DFT results

Task: estimate the r²SCAN result for orthorhombic Hf1 Pd2 (Immm) (keeping the TaPd2 lattice).
Answer: room-temperature resistivity 13.8 uOhm cm

Q: What does r²SCAN give for Li3Te (Pm-3m) (on the lattice of Ag3Te)?
A: The room-temperature resistivity is 23.6 uOhm cm.

Task: estimate the r²SCAN result for tetragonal Ga1 Ta1 Ti1 Zn1 (I-4m2).
Answer: room-temperature resistivity 22.5 uOhm cm

Q: What does r²SCAN give for cubic Al1 O1 Y3 (Pm-3m)?
A: The room-temperature resistivity is 31.1 uOhm cm.